compound, space group, theory, remark, heat of formation [eV/atom], experiment
GeSi5, P31m, r²SCAN, -, 0.0, -
MoSeTe, P-3m1, r²SCAN, doubtful: it includes the strain energy of another functional's geometry, -0.5, -
Hg2WO4, I4/mmm, PBE, -, -1.1, "Hg2WO4 (phase not stated): formation enthalpy = -958 kJ/mol, or -1.42 eV/atom (298 K)"
Sr2ZrRuO6, I4/m, PBEsol, doubtful: it includes the strain energy of another functional's geometry, -2.6, -